{"formula": "gaseous Ru(CO)4(CNMe)", "case": "name: tetracarbonyl(methyl isocyanide)ruthenium", "xc": "binary-encounter-Bethe (BEB) theory on Hartree-Fock orbitals with an ωB97M-V threshold", "remark": "not checked against measurements; Hartree-Fock's electronic state may differ from DFT's", "peak value of the total electron ionisation cross-section Q_ion [Å²]": 21.4, "incident electron energy at maximum ionization cross section [eV]": 88}
{"formula": "bare NiSi (010) substrate (Pnma axes, b < a, c)", "case": "surface Ni atom (bonded to 5 Si; 0.1 Å below the surface's top heavy atom; one of 4 alike)", "xc": "RPBE ΔSCF on r²SCAN+rVV10 geometries", "remark": "its lab check passed, but had no case like this; the thin slab distorts; the surface is metastable, as it has a lower form; its calibration, in a metal, may not carry over", "Ni 2p3/2 BE (vs. E_F, one-point calibration to experiment) [eV]": 852.80}
{"formula": "amorphous InGaZnO4 (cooled at 270 K/ps)", "case": "O atom (bonded to 2 In, 1 Ga and 1 Zn; 3.56 Å from the defect) at an O vacancy (charge 0; the missing O was bonded to 1 In and 2 Ga; nearest metals Ga at 1.4 Å, Ga at 1.5 Å, In at 2.3 Å, In at 3.3 Å and In at 3.7 Å)", "xc": "LAK on r²SCAN geometries", "remark": "such values missed their lab check; a learned potential made the glass; includes a lasting rearrangement of the glass", "¹⁷O quadrupole coupling constant (C_Q) [MHz]": 2.61}
{"formula": "layered hexagonal (held flat) AlN with Mg on 8.33% of the cation sites and Zr on 8.33% of the cation sites", "case": "stress-free, one quasi-random Al40Mg4Zr4N48 cell", "xc": "DFT-PBEsol", "remark": "not checked against measurements", "ΔE relative to wurtzite [meV per formula unit]": 116.7}
{"formula": "gaseous CoCl2(PMe3)", "xc": "ωB97M-V//PBE0-D3(BJ)", "remark": "a ground state's spin is unsure", "E(BS doublet) − E(quartet) [kJ/mol]": 42.4}
{"formula": "bare W(100) surface", "case": "one impact of a neutral 8 eV He atom, incident along the normal, on a line that passes 1.27 Å from W at the top and 1.01 Å from W 1.5 Å below the top, slab at 0 K, depths below the host's highest atom, negative above it", "xc": "r²SCAN molecular dynamics", "remark": "one trajectory, not a mean", "ΔPE at 0.7 fs [eV]": 0.04, "ΔPE at 4 fs [eV]": 0.16, "ΔPE at 7.4 fs [eV]": 0.45, "ΔPE at 10.8 fs [eV]": 1.23, "ΔPE at 14.7 fs [eV]": 3.93, "ΔPE at 15.6 fs [eV]": 4.41}
{"formula": "a-In–Ga–Zn–O with cation ratio In:Ga:Zn = 10:1:1", "case": "In atom (neighbours O at 2.14, 2.16, 2.17, 2.18, 2.18 and 2.39 Å; nearest metal Ga at 3.02 Å; 5.08 Å from the defect) at an O vacancy (charge +1; the missing O was bonded to 3 In; nearest metals In at 1.7 Å, In at 2.2 Å, In at 2.3 Å, In at 3.2 Å and In at 3.6 Å)", "xc": "DFT (r2SCAN)", "remark": "not checked against measurements; a learned potential made the glass; this method's Ga and In couplings were 30 to 70% too small in two measured radicals; the isotropic part lacks core polarization; this form is never the stable one in HSE06", "¹¹⁵In hyperfine tensor average (A_xx + A_yy + A_zz)/3 [MHz]": 52.8, "principal value of A(¹¹⁵In) with the smallest magnitude [MHz]": 50.5, "¹¹⁵In A-tensor principal value (middle by absolute value) [MHz]": 51.1, "principal ¹¹⁵In hyperfine coupling constant of greatest magnitude [MHz]": 56.9}
{"formula": "gas-phase dissociation InBr3(OMe2) → InBr3 + Me2O", "xc": "PBE0-D3(BJ)//ωB97X-D3(BJ)", "remark": "not checked against measurements", "bond strength (BDE, 0 K) [eV]": 0.89}